DFT results

| Compound | Theory | Remark | Result |
|---|---|---|---|
| amorphous B70Si30 oxynitride with 25% N | r2SCAN with HSE06's shift | a learned potential made the glass | calculated optical band gap Eg from the Tauc plot 6.12 eV; n at 633 nm 1.585 |
| a-SiO2-Y2O3-Al2O3 (26.5 mol% Y2O3 and 9.5 mol% Al2O3, balance SiO2) | r2SCAN with HSE06's shift | a learned potential made the glass | calculated optical band gap Eg from the Tauc plot 6.45 eV; n at 633 nm 1.723 |
| a-La2O3-HfO2-Y2O3-SiO2 (30.9 mol% HfO2, 22.1 mol% SiO2 and 13.2 mol% Y2O3, balance La2O3) | r2SCAN with HSE06's shift | a learned potential made the glass | calculated optical band gap Eg from the Tauc plot 5.50 eV; n at 633 nm 1.985 |
| amorphous Ti67Nb25Si8 oxide | r2SCAN with HSE06's shift | a learned potential made the glass | calculated optical band gap Eg from the Tauc plot 4.04 eV; n at 633 nm 2.257 |
| a-Bi2O3-BaO-La2O3-Nb2O5 (29.5 mol% Bi2O3, 17.8 mol% La2O3 and 7.8 mol% Nb2O5, balance BaO) | r2SCAN with HSE06's shift | a learned potential made the glass | calculated optical band gap Eg from the Tauc plot 3.51 eV; n at 633 nm 2.061 |
| a-SiO2-B2O3-ZrO2 (28 mol% ZrO2 and 22 mol% B2O3, balance SiO2) | r2SCAN with HSE06's shift | a learned potential made the glass | calculated optical band gap Eg from the Tauc plot 5.89 eV; n at 633 nm 1.637 |
| a-SiO2-B2O3 (29 mol% B2O3, balance SiO2) | r2SCAN with HSE06's shift | a learned potential made the glass | calculated optical band gap Eg from the Tauc plot 8.09 eV; n at 633 nm 1.476 |
| amorphous La73Hf27 oxynitride with 6% N | r2SCAN with HSE06's shift | a learned potential made the glass | calculated optical band gap Eg from the Tauc plot 4.00 eV; n at 633 nm 2.125 |
| a-La2O3-SiO2-HfO2-SrO (25.1 mol% HfO2, 21.6 mol% SrO and 19.8 mol% La2O3, balance SiO2) | r2SCAN with HSE06's shift | a learned potential made the glass | calculated optical band gap Eg from the Tauc plot 5.67 eV; n at 633 nm 1.867 |
| amorphous Ta50Si43Ti7 oxide | r2SCAN with HSE06's shift | a learned potential made the glass | calculated optical band gap Eg from the Tauc plot 4.78 eV; n at 633 nm 1.850 |
| a-S85Ge15 | r2SCAN with HSE06's shift | a learned potential made the glass; this method failed a lab check: Tauc gap, between like materials | calculated optical band gap Eg from the Tauc plot 2.46 eV |
| a-Ge0.5Se0.25S0.25 | r2SCAN with HSE06's shift | a learned potential made the glass; this method failed a lab check: Tauc gap, between like materials | calculated optical band gap Eg from the Tauc plot 0.887 eV |
| a-HfO2-ZrO2-TeO2 (17 mol% TeO2 and 9 mol% ZrO2, balance HfO2) | r2SCAN with HSE06's shift | a learned potential made the glass | calculated optical band gap Eg from the Tauc plot 4.38 eV; n at 633 nm 2.107 |
| a-Se71Ge29 | r2SCAN with HSE06's shift | a learned potential made the glass; this method failed a lab check: Tauc gap, between like materials | calculated optical band gap Eg from the Tauc plot 1.69 eV |
| amorphous Zr64Ta36 oxide | r2SCAN with HSE06's shift | a learned potential made the glass | calculated optical band gap Eg from the Tauc plot 4.81 eV; n at 633 nm 2.189 |
| a-HfO2-Nb2O5 (28.2 mol% Nb2O5, balance HfO2) | r2SCAN with HSE06's shift | a learned potential made the glass | calculated optical band gap Eg from the Tauc plot 4.37 eV; n at 633 nm 2.112 |
| a-TiO2-Al2O3-La2O3 (25.7 mol% Al2O3 and 17.1 mol% La2O3, balance TiO2) | r2SCAN with HSE06's shift | a learned potential made the glass | calculated optical band gap Eg from the Tauc plot 4.41 eV; n at 633 nm 2.042 |
| amorphous Al52Zr41Ta7 oxide | r2SCAN with HSE06's shift | a learned potential made the glass | calculated optical band gap Eg from the Tauc plot 5.23 eV; n at 633 nm 1.960 |
| amorphous Al71Si15Ca14 oxide | r2SCAN with HSE06's shift | a learned potential made the glass | calculated optical band gap Eg from the Tauc plot 5.83 eV; n at 633 nm 1.646 |
| a-Si0.83Al0.17O0.23N1.12 | r2SCAN with HSE06's shift | a learned potential made the glass | calculated optical band gap Eg from the Tauc plot 4.62 eV; n at 633 nm 1.966 |
| a-Hf0.94Si0.06O1.61N0.26 | r2SCAN with HSE06's shift | a learned potential made the glass | calculated optical band gap Eg from the Tauc plot 4.20 eV; n at 633 nm 2.165 |
| a-Te71Ge16S8Sb5 | r2SCAN with HSE06's shift | a learned potential made the glass; this method failed a lab check: Tauc gap, between like materials | calculated optical band gap Eg from the Tauc plot 0.647 eV |
| amorphous Y2O3/K2O-doped Al2O3 (12 mol% Y2O3 and 11 mol% K2O) | r2SCAN with HSE06's shift | a learned potential made the glass | calculated optical band gap Eg from the Tauc plot 5.67 eV; n at 633 nm 1.661 |
| a-SiO2-Al2O3-P2O5 (16.3 mol% Al2O3 and 14.4 mol% P2O5, balance SiO2) | r2SCAN with HSE06's shift | a learned potential made the glass | calculated optical band gap Eg from the Tauc plot 7.21 eV; n at 633 nm 1.496 |